Simulation summary

## La4Ge3 in I-43d, La_{i}^0, 28-atom cell
r2SCAN results
remark: doubtful
density of states within about 0.4 eV of the Fermi level: 0.548 states/eV per atom

## Co2Pt3Ni4 (001) surface in C2/m, 11.1 Å film
r2SCAN results
calculated band gap: 0.00 eV

## SrPt2As2 in P21/c, (010) surface, 4.5 Å film
HSE06 results
calculated band gap: 0.00 eV
measured: bulk SrPt2As2 (incommensurate orthorhombic variant of CaBe2Ge2 type): band gap 0 eV (a metal, no gap)

## AgCu2 (11-20) surface in P-3m1, 6.7 Å film
r2SCAN results
mean distance to the nearest neighbour: 2.492 Å
distance between the film's outermost nuclei: 5.732 Å
shortest distance between two atoms: 2.405 Å

## Hf5Te4 in I4/m, Mn_{Hf} (13-fold site), 1 in 15
r2SCAN results
lattice constant a: 10.67 Å
lattice constant c: 3.832 Å
mean distance from the doped site to its 13 nearest neighbours: 3.254 Å
change in volume per atom: 0.186 %

## PdIn3 in Cmcm
PET-OMat-S (machine-learned potential) results
formation energy: -0.28 eV per atom

## Ni2AuIn2 in P4/mbm
r2SCAN results
lattice constant a: 6.921 Å
lattice constant c: 3.341 Å
density: 11.29 g/cm³
mean distance to the nearest neighbour: 2.600 Å
shortest distance between two atoms: 2.549 Å

## RbLi2F3 (100) surface in Immm, 7.7 Å film
HISS results
calculated band gap: 8.48 eV

## Hf2TiCrN4 in I-4m2
r2SCAN results
formation energy: -1.60 eV per atom

## Fe2Pd6Ag, (001) film, about 8 Å thick (on the ordered crystal's own axes), with Co for the outermost Fe
PBEsol results
mean distance to the nearest neighbour: 2.509 Å
height between the outermost atoms: 6.222 Å
distance from a replaced site to the nearest atom of the rest of the film: 2.422 Å

## Ta7Cr in R-3m, B_{i}^0, 32-atom cell
r2SCAN+rVV10 results
density of states within about 0.4 eV of the Fermi level: 1.069 states/eV per atom

## Nb4N5 in I4/m, O_{N} (5-fold site), 1 in 20
WC results
remark: doubtful: it includes the strain energy of another functional's geometry
substitution energy: -1.58 eV

## Fe4Pt3Ni5 in Amm2, neutral Fe-on-Pt antisite (next to 6 Fe and 6 Ni), 24-atom cell
HSE06 results
density of states within about 0.4 eV of the Fermi level: 0.229 states/eV per atom
spin polarisation near the Fermi level: -30.68 %
net spin moment of the cell: 39.67 μB
largest spin moment on one atom: 3.540 μB

## Ag2Al in P2/m
r2SCAN+SOC results
density of states within about 0.4 eV of the Fermi level: 0.250 states/eV per atom

## K2LiBO3 in P1, N_{O} (site 3 of 3), 1 in 18
PBEsol results
substitution energy: 5.08 eV

## HgAl2S4 in I-4, Cd substituting for Al (site 1 of 2), 1 in 10
PBEsol results
substitution energy: 2.88 eV